We ran MVS on WMoB4 (R-3m) (superlattice with a 2 + 2 repeat) and found that its electronic density of states near the Fermi level (within about 0.4 eV) is 0.276 states/eV per atom.
When InTlHf2Sc4 (P4/mmm) (superlattice with a 2 + 2 repeat) is calculated with HSE, the electronic density of states near the Fermi level (within about 0.4 eV) is 0.771 states/eV per atom.
When PbPt4Y2Ge (P-6m2) (superlattice with a 2 + 2 repeat) is calculated with GGA-PBEsol, the electronic density of states near the Fermi level (within about 0.4 eV) is 0.448 states/eV per atom.
We ran HSE on Ni5Cu5Ti2 (Pmma) (superlattice with a 2 + 2 repeat) and found that its electronic density of states near the Fermi level (within about 0.4 eV) is 0.338 states/eV per atom.
We ran DFT-LDA on LiNi3 (Pm-3m) and found that its electronic density of states near the Fermi level (within about 0.4 eV) is 1.403 states/eV per atom, its spin polarization around the Fermi energy is -16.89 % and its maximum local spin moment is 0.258 μ_B.
When ZnAuPtNi (P4/mmm) (superlattice with a 1 + 1 repeat) is calculated with r2SCAN+SOC, the electronic density of states near the Fermi level (within about 0.4 eV) is 0.705 states/eV per atom, the maximum local spin moment is 0.550 μ_B and the maximum magnitude of the site-projected orbital moment is 0.025 μ_B.
When PdCuIn2Bi (P3m1) is calculated with AM05, the electronic density of states near the Fermi level (within about 0.4 eV) is 0.397 states/eV per atom.
We ran v2-sregTM on CrMnTi4 (Cmme) (superlattice with a 2 + 2 repeat) and found that its electronic density of states near the Fermi level (within about 0.4 eV) is 1.278 states/eV per atom, its spin polarization around the Fermi energy is -12.06 % and its maximum local spin moment is 1.764 μ_B.
We ran WC on TiHfCa2Sb4 (P2/m) (superlattice with a 1 + 1 repeat) and found that its electronic density of states near the Fermi level (within about 0.4 eV) is 0.418 states/eV per atom.
We ran WC on body-centered cubic Ag and found that its electronic density of states near the Fermi level (within about 0.4 eV) is 0.281 states/eV per atom.
When Hf3Zr3MnInBi (P-6) (1 + 1 superlattice) is calculated with DFT-LDA, the electronic density of states near the Fermi level (within about 0.4 eV) is 0.996 states/eV per atom.
When Y2SnGe (Amm2) (3 + 3 superlattice) is calculated with r²SCAN, the electronic density of states near the Fermi level (within about 0.4 eV) is 0.493 states/eV per atom.